Calculated properties

Crystal	Symmetry	Case	Functional	Result
Hf2PSn	R3m	Mössbauer hyperfine parameters of 119Sn	r²SCAN	Sn isomer shift relative to CaSnO3 or SnO2 1.98 mm/s; Sn Mössbauer ΔEQ 1.89 mm/s; Sn-site Vzz -22.8 ×10²¹ V/m²; EFG asymmetry (Sn) 0.00
ScSnZr2	P4/mmm	Mössbauer hyperfine parameters of 119Sn	r²SCAN	Sn isomer shift relative to CaSnO3 or SnO2 1.51 mm/s; Sn Mössbauer ΔEQ 0.10 mm/s; Sn-site Vzz -1.25 ×10²¹ V/m²; EFG asymmetry (Sn) 0.00
K2O6SnTl2	C2/m	Mössbauer hyperfine parameters of 119Sn	r²SCAN	Sn isomer shift relative to CaSnO3 or SnO2 0.31 mm/s; Sn Mössbauer ΔEQ -0.41 mm/s; Sn-site Vzz 4.94 ×10²¹ V/m²; EFG asymmetry (Sn) 0.08
In2Mg9Sn	P4/mmm	Mössbauer hyperfine parameters of 119Sn	r²SCAN	Sn isomer shift relative to CaSnO3 or SnO2 2.07 mm/s